Simulation summary

When a Cl atom (bonded to Nb; Cl-Nb 2.36 Å; one of 4 alike) of intact adsorbed NbCl5 on low-cristobalite SiO$_{2}$ (101) facet terminated by single silanols at 4.9/nm² (areal coverage of 0.61 per square nanometer) is calculated with r2SCAN ΔSCF on r2SCAN+rVV10 geometries (remark: not checked against measurements), the Cl 2p3/2 XPS chemical shift with respect to the Cl atom of gas-phase NbCl$_{5}$ that is bound to Nb and lies 2.27 Å from its non-hydrogen neighbour is -1.44 eV, the initial-state part of the Cl 2p3/2 shift (relative to Cl bonded to Nb in gaseous NbCl5, 2.27 Å from its heavy neighbour) is -0.77 eV and the final-state (screening) part of the Cl 2p3/2 shift (relative to Cl bonded to Nb in gaseous NbCl5, 2.27 Å from its heavy neighbour) is -0.67 eV.
When the CH$_{3}$C(C)OH/Ir(111) adsorption system is calculated with r2SCAN+rVV10//rev-vdW-DF2 (remark: the same calculation in rev-vdW-DF2 missed its lab check), the reaction energy to form it from the gases CH$_{4}$, H$_{2}$O and H$_{2}$ is 2.31 eV.
When gaseous RuH(CO)4⁺ (cation of: tetracarbonylhydridoruthenium) is calculated with ωB97M-V//ωB97X-D3(BJ), the ground-state spin multiplicity (2S + 1) is 1.
When AlN (wurtzite), Zn content 16.7% and Ta content 8.33% of cation sites (fully relaxed, single Al$_{36}$Zn$_{8}$Ta$_{4}$N$_{48}$ SQS, single domain) is calculated with r2SCAN meta-GGA (remark: the same calculation in r2SCAN+rVV10 missed its lab check), the piezoelectric coefficient d$_{33}$ is 6.2 pm/V, the piezoelectric coefficient d$_{31}$ is -2.4 pm/V, the piezoelectric coefficient d$_{15}$ is -2.5 pm/V and the clamped-film piezoelectric coefficient d33,f along c is 4.60 pm/V.
We ran B2GP-PLYP-D3(BJ)//ωB97X-D3(BJ) on dissociative ionization of gaseous LaBr$_{2}$(NH$_{2}$) into LaBr(NH$_{2}$) + Br⁺ + 2 e⁻ by electron impact (remark: not checked against measurements) and found that its thermodynamic threshold (T = 0 K) is 16.42 eV.
When HF* → F* + H* on O-precovered Mo(110) (10.7 O/nm²) (in-plane cell area 1.12 nm²) is calculated with r2SCAN+rVV10//rev-vdW-DF2 (remark: the same calculation in rev-vdW-DF2 missed its lab check on clean surfaces' barriers; the layer has a lower arrangement that the search missed), the reaction barrier measured from the adsorbed reactant is 0.74 eV, the saddle-point energy with respect to the gaseous reactant is 0.20 eV and the difference in gas-referenced transition-state energy between the covered and clean surfaces (covered − clean) is 0.49 eV.
We ran RPBE//r2SCAN+rVV10 on the reaction I* + H* → HI(g) (recombinative desorption) at two top atoms that surface each other across a trough (Si-I and Ge-H) on otherwise H-covered Si(110) (1.25 nm² cell) (remark: not checked against measurements) and found that its reaction energy to the separated products is 2.24 eV.
When the reaction HfCpCl3 → Hf(C5H5)Cl2* + Cl* (with one of the surface's OH pulled off it and onto the Hf, so that the unit has no bond to the surface; HfCpCl3 = trichloro(cyclopentadienyl)hafnium) on Cu2O(100) with 5.6 bridging OH per nm² (a model of copper's native oxide) (1.43 nm² cell) is calculated with r2SCAN+rVV10 (remark: this method missed its lab check on barriers; an approximate top, which may be no true saddle), the ΔE$_{TS}$ (vs. separated reactants) is -1.31 eV.
When the gas-phase dissociation MoO2MeCl → MoO2Me + Cl is calculated with PBE0-D3(BJ)//ωB97X-D3(BJ) (remark: not checked against measurements), the BDE at 0 K is 4.51 eV.
We ran r2SCAN with semicore states on an O atom (bonded to 2 In, 1 Ga and 1 Zn at 1.92 to 2.37 Å) in amorphous InGaZnO$_{4}$ quenched at 270 K/ps (sample 8, generated by quenching, no defect introduced) (remark: such values missed their lab check; a learned potential made the glass; the sign means little, as η is near 1) and found that its C_Q (e²qQ/h) of ¹⁷O is -2.38 MHz.
We ran r2SCAN+rVV10 on a free-standing (011) film of 8 cation layers cut from polar orthorhombic (Pca21) ZrO2 (polar axis c, with 2 × (F⁻ added on the positive face and O replaced by F on the negative face) per 38 Å² cell) (remark: not checked against measurements; it may have no barrier to the lower form; only metastable) and found that its percent change in the distance between cation planes 7 and 8 with respect to the bulk (counting from the positively polarized surface) is -3.4 %.
We ran HSE06 hybrid DFT on an O vacancy in amorphous In-Ga-Zn oxide (In:Ga:Zn = 1:4:1) (174-atom sample no. 2, Fermi level at the conduction band minimum, against ½O2) (remark: a learned potential made the glass; not checked against measurements) and found that its formation energy of the most stable site plus percolation barrier for migration, charge +2 is 4.16 eV.
We ran rev-vdW-DF2 on Al in place of one Cu atom in the top plane of the Cu(100) surface and found that its height h of Al above the top atoms of the bare surface is 0.12 Å, its off-site displacement of Al is 0.12 Å, its Al–Cu NN distance is 2.55 Å, its partial charge on Al from Bader analysis is 1.09 e and its largest host-lattice atomic displacement u$_{max}$ is 0.02 Å.
We ran r2SCAN+rVV10 on the (10$\bar{1}$0)-plane 180° domain wall of wz-Al$_{0.917}$Lu$_{0.083}$N (inversion boundary IDB* with zigzag structure, one sample of random alloy disorder on 216 sites) and found that its a (single domain) is 3.154 Å and its c-axis length of the single-domain crystal is 5.019 Å.
When HBr-treated bixbyite In$_{2}$O$_{3}$(111) (bare before treatment, 0.6 HBr/nm² adsorbed) (surface area of 1.78 nm² per cell) is calculated with rev-vdW-DF2//r2SCAN+rVV10, the change in vacuum level on surface modification, aligned to the potential in the slab interior is -0.04 eV.
When Cu on a lattice site in carbon [Fd$\bar{3}$m] (defect conc. 1E20/cm³, zero charge, 3 unpaired e⁻) is calculated with PBEsol (partly with r2SCAN force constants) + T-matrix and Boltzmann transport (remark: the same calculation in r2SCAN missed its lab check; leaves out scattering by the defect's spin or reorientation; from a small supercell, whose images affect the defect strongly), the lattice contribution to the thermal conductivity at 200 K is 946 W/(m·K), the lattice contribution to the thermal conductivity at 400 K is 518 W/(m·K) and the lattice contribution to the thermal conductivity at 600 K is 438 W/(m·K).
When an O atom (bonded to 2 In and 1 Ga; 3.05 Å from the defect) at interstitial H (charge -1; as H on metal; nearest metals In at 1.9 Å, In at 2.0 Å, Ga at 2.6 Å, Ga at 3.1 Å and In at 3.1 Å) in amorphous In-Ga-Zn-O (In:Ga:Zn = 2:2:1) is calculated with LAK on r2SCAN geometries (remark: such values missed their lab check; a learned potential made the glass; usually not the lowest form at this charge), the C_Q (e²qQ/h) of ¹⁷O is 5.06 MHz.
When the reaction Ge2H6(g) + H* → GeH3* + GeH4(g) (exchange with a surface group; the molecule's Ge atom gives one of its own H atoms to the leaving group, and takes the surface's) at a surface Si atom at a step's edge on H-covered Si(001)-2×1 with unrebonded SB steps (A = 4.73 nm² per surface cell) is calculated with transition-state theory on HSE06-D3(BJ)//r2SCAN+rVV10 (remark: not checked against measurements), the log10 of the reaction rate per free site in s⁻¹ from the gas at 1 Torr and 400 °C is -5.6, the log10 of the reaction rate per free site in s⁻¹ from the gas at 1 Torr and 600 °C is -3.5, the log10 of the reaction rate per free site in s⁻¹ from the gas at 1 Torr and 800 °C is -2.2, the log10 of the reaction rate per free site in s⁻¹ from the gas at 1 Torr and 1000 °C is -1.3, the log10 of the rate coefficient in s⁻¹ for crossing the barrier out of the adsorbed state at 400 °C is 1.8 and the log10 of the rate coefficient in s⁻¹ for crossing the barrier out of the adsorbed state at 600 °C is 4.4.
When surface decomposition of SiHCl$_{3}$* to SiHCl$_{2}$* + Cl* on the Si termination of TaSi$_{2}$(10$\bar{1}$2) is calculated with optB88-vdW//rev-vdW-DF2 (remark: the same calculation in rev-vdW-DF2 missed its lab check; a lower path, on which other bonds change too, may exist), the reaction barrier measured from the adsorbed reactant is 0.54 eV and the saddle-point energy with respect to the gaseous reactant is 0.03 eV.
When the reaction CH3O* → CH3* + O* on Si-terminated Mo3Si(110) is calculated with RPBE//rev-vdW-DF2, the reaction barrier measured from the adsorbed reactant is 1.73 eV.
We ran RPBE//r2SCAN+rVV10 on the reaction N-H* + GaMe3 → N-GaMe2* + CH4 (first ligand exchange) on GaN(10$\bar{1}$0) surface with every top-layer Ga capped by one NH$_{2}$ and every top-layer N capped by one H (A = 0.99 nm² per surface cell) (remark: r2SCAN+rVV10 missed its lab check on barriers; a higher saddle may lie on the way) and found that its energy barrier measured from the adsorbed state is 1.34 eV, its relative energy of the transition state (zero = separated reactants) is 1.49 eV, its activation energy of the reverse reaction starting from the adsorbed products is 1.92 eV and its overall activation energy, largest rise from any state to a later one, with desorption included is 1.49 eV.
We ran rev-vdW-DF2 on a pseudomorphic Pd overlayer on bare θ-TaN(0001)-Ta (remark: the same calculation in r2SCAN+rVV10 missed its lab check on wetting) and found that its wetting energy per atom for monolayer 1 (relative to unstrained bulk metal, negative if wetting is favorable) is -1.25 eV, its layer 2 addition energy per atom, relative to the equilibrium bulk metal is 0.06 eV, its layer 3 addition energy per atom, relative to the equilibrium bulk metal is 0.19 eV, its surface energy change Δγ at 1 ML, with the film metal referenced to its bulk is -2.70 J/m^2 and its E$_{b}$(1 ML) = (E$_{slab}$ + N E$_{atom}$ − E$_{ML}$/slab)/N is 5.28 eV.
We ran r2SCAN+rVV10 on amorphous Al$_{2}$O$_{3}$ with 5.4 HF nm⁻² adsorbed on the clean surface (surface area of 1.11 nm² per cell) (remark: a rebuilt layer, which a real surface needn't reach; one patch of a glass that a learned potential made; the slab may be too thin) and found that its number of broken back bonds per cell is 5.
When rs-AlN with 16.7 cation% Er (fully relaxed, single Al$_{40}$Er$_{8}$N$_{48}$ SQS) is calculated with r2SCAN+rVV10, the effective CN of Al is 5.6, the mean bond distance of Al to its bonded neighbours is 2.051 Å, the effective CN of Er is 5.8, the mean bond distance of Er to its bonded neighbours is 2.247 Å, the effective CN of N is 5.4 and the mean bond distance of N to its bonded neighbours is 2.073 Å.
We ran PBEsol on HSE06 geometries on H at an interstitial site paired with Ge substituting for Si in β-silicon nitride (charge 0, spin 1/2, about Cs symmetry, nucleus: H with 1 N at 1.00 Å, part of the defect, 2.36 Å from the atom with the most spin) (remark: this charge is never the stable one) and found that its isotropic ¹H HFCC a$_{iso}$ is 0.21 MHz, its ¹H anisotropic hyperfine constant b (A∥ = a + 2b) is 1.45 MHz and its Voronoi atomic spin population ρ is 0.001 electrons.
We ran r2SCAN meta-GGA on rock salt GaN with In on 8.33% of the cation sites (stress-free, one quasi-random Ga44In4N48 cell) (remark: the same calculation in r2SCAN+rVV10 missed its lab check) and found that its ΔE vs. wurtzite (B4) is 913.2 meV per formula unit.
When O$_{2}$ as a molecular interstitial in an amorphous oxide with cation composition In:Ga = 1:1 (q = 0, O$_{2}$ (triplet), no M–O bonds (M = metal)) is calculated with r2SCAN meta-GGA (remark: a learned potential made the glass), the r(O–O) is 1.208 Å, the ω$_{max}$ of the defect (harmonic, host fixed) is 1539 1/cm and the mean Bader atomic charge Q$_{B}$ of the specified O atoms is -0.08 e.
We ran ωB97M-V//r2SCAN+rVV10 on the etch step *TiCl3 + HCl(g) → *TiCl3-Cl + H (on 1 O) (HCl splitting its H-Cl bond; once the site has reacted with 3 HCl) on anatase TiO$_{2}$(101) without adsorbates (surface area of 1.16 nm² per cell) (remark: not checked against measurements; other bonds change too; the product isn't quite the equation's) and found that its E(product) − E(separated reactants) is -0.86 eV.
When the dissociation of adsorbed CoI$_{2}$ into adsorbed CoI and I on the Al/Co-terminated CoAl(110) surface is calculated with rev-vdW-DF2, the length of the breaking Co-I bond in the transition state is 3.95 Å, the absolute value of the transition-state imaginary frequency, frozen slab is 33 1/cm, the transition-state net Bader charge of the adsorbate is -0.90 e and the zero-point energy contribution to the forward activation barrier is -0.01 eV.
We ran transition-state theory on ωB97M-V//PBE0-D3(BJ) with Lindemann falloff on the gas-phase reaction Hf(N(CH3)2)3Cp → HfH(N(CH3)2)2Cp + CH3NCH2 (remark: this method missed its lab check on main-group rates) and found that its log10 k(T, p) in s⁻¹ for T = 300 °C, p = 100 Pa, bath gas N$_{2}$ is -4.8.
We ran LAK + defect scattering theory on C at an interstitial site in zirconium monosilicide [Cmcm] (remark: not checked against measurements) and found that its isotropic average of the dilute-limit defect resistivity per at.% is 48.1 μΩ cm per at.%.
We ran DFT (PBEsol) on tetragonal (P42/nmc) HfO2 with In on 6.25% of the cation sites and Ta on 6.25% of the cation sites (stress-free, one quasi-random Hf28In2Ta2O64 cell) (remark: the same calculation in r2SCAN+rVV10 missed its lab check) and found that its energy referenced to the polar Pca21 structure is 67.7 meV per formula unit.